TaNbN2 [Pmm2], (010) surface, 7.3 Å film by PET-OMat-S (machine-learned potential) -> surface energy 2.67 J/m^2
Hf2P2S(10-11) surface [P-3m1], 12.4 Å film by WC (remark: doubtful: it includes the strain energy of another functional's geometry) -> surface energy -0.16 J/m^2
MoN [P63/mmc], (11-20) surface, 7.1 Å film by r²SCAN -> surface energy 2.58 J/m^2
NbO4Ru(100) surface [Cmmm], 6.5 Å film by SevenNet-0 (machine-learned potential) -> surface energy 1.00 J/m^2
CoCuSi4(11-20) surface [R-3m], 5.8 Å film by PET-OMat-S (machine-learned potential) -> surface energy 1.21 J/m^2
B11 AgTi(110) surface, 8.1 Å film by GGA-PBEsol -> surface energy 1.85 J/m^2
magnesia(001) surface [Fm-3m], 12.6 Å film by r²SCAN -> surface energy 1.10 J/m^2 [expt.: surface energy 1.15 J/m² (single crystal, (001) face, 298 K, in air, cleavage)]
Ga2MgSc2(100) surface [P4/mbm], 10.8 Å film by LDA (remark: doubtful: it includes the strain energy of another functional's geometry) -> surface energy 1.63 J/m^2
MgCd4Se5 [R3m], (11-20) surface, 8.7 Å film by GGA-PBE -> surface energy 0.29 J/m^2
wurtzite zinc(II) oxide(10-10) surface [P6_3mc], 8.5 Å film by GGA-PBE -> surface energy 0.83 J/m^2
rock-salt thallous iodide(001) surface, 14.2 Å film by PET-OMat-S (machine-learned potential) -> surface energy 0.05 J/m^2
BaMg2P2 [P-3m1], (11-20) surface, 8.8 Å film by GGA-PBE -> surface energy 0.71 J/m^2